LAK ΔSCF on r2SCAN geometries run on amorphous InGaZnO4 (cooled at 270 K/ps), metal with a share of the trapped electrons at interstitial H (charge -1; with two electrons trapped on metals) (remark: not checked against measurements; a learned potential made the glass; most sites may ionize in a larger cell; some sites include a lasting rearrangement of the glass; most sites are probably less stable than at charge +1) finished: scatter (1σ) of the core-level Zn 2p binding-energy shift (over 7 sites where that is Zn) = 0.40 eV